Crystal & Symmetry & Case & Functional & Remark & Result \\
\hline
NiPdAl$_{2}$ & Fm-3m & - & DFT-r2SCAN & - & density 6.97 g cm⁻³; ΔE vs. competing phases 61 meV atom⁻¹; E$_{coh}$ per atom 4.72 eV per atom; total density of states (TDOS) at E$_{F}$ 0.35 per eV per atom \\
ZnSn$_{5}$(PO$_{4}$)$_{6}$ & R3 & - & DFT-r2SCAN & - & bulk modulus K 53 GPa \\
Y$_{2}$Ti$_{2}$Ge$_{2}$N & I4/mmm & - & DFT-r2SCAN & - & V/N 18 Å^3/atom \\
Rb$_{2}$Cu$_{2}$HfSe$_{4}$ & P4$_{2}$/mcm & - & DFT-r2SCAN & - & density 5.42 g cm⁻³; ΔE vs. competing phases 2 meV atom⁻¹; E$_{coh}$ per atom 4.00 eV per atom \\
Ga3AlTa2Sb2O16 & P1 & - & DFT-HSE06 & - & calculated band gap 4.2 eV \\
V3TcO6 & R3 & - & r²SCAN+U & - & shear modulus 85 GPa; Young's modulus of elasticity 223 GPa \\
KSc$_{11}$Se$_{16}$ & R-3m & - & DFT-r2SCAN & - & formation enthalpy -1.9 eV per atom \\
ScAl$_{3}$N$_{4}$ & Pmn2$_{1}$ & - & DFT-HSE06 & - & calculated band gap 5.1 eV \\
NiPt3 & P-3m1 & - & DFT-r2SCAN & - & calculated band gap 0.0 eV \\
TiNb2O6 & P42/mnm & (100) surface & DFT-r2SCAN & on (100), N next to Ti, H to O & NH$_{3}$ dissociation barrier starting from the gas-phase molecule at the r2SCAN level 0.28 eV; NH$_{3}$ dissociation barrier relative to the adsorbed molecule at the r2SCAN level 1.60 eV; E$_{TS}$(NH$_{3}$ dissociation, r²SCAN) 0.28 eV \\
ThTaN3 & Pnma & - & DFT-HSE06 & - & calculated smallest direct band-gap energy E$_{g}$,dir 1.53 eV \\
BeB$_{2}$O$_{4}$ & Cc & - & r²SCAN+U & - & density 3.15 g cm⁻³; ΔE vs. competing phases 21 meV atom⁻¹ \\